Within OFR2, CoHf6Te2 in P-62m is found to have an E_f of -0.50 eV/atom.

C4H9PO4Te in Pc was studied in MACE-MPA-0+D3(BJ) (machine-learned potential), where its E_f equals -0.54 eV/atom.

Cr3W2 in C2/m was studied in BEEF-vdW, where its E_f equals 0.11 eV/atom.

Within AM05, Zn3Hg5Se4Te4 in Cm is found to have an E_f of -0.28 eV/atom.

Cd2Mg3S4Se2Zn in P1 was studied in PET-OMAD-S (machine-learned potential), where its E_f equals -1.01 eV/atom.

Co6MoNb in P4/mmm was studied in r2SCAN+rVV10, where its E_f equals 0.07 eV/atom.

Within RPA@r2SCAN, Co3Zn2Ga in P-3m1 is found to have an E_f of -0.06 eV/atom.

BiCl6Ga in R-3 was studied in r2SCAN, where its E_f equals -1.14 eV/atom.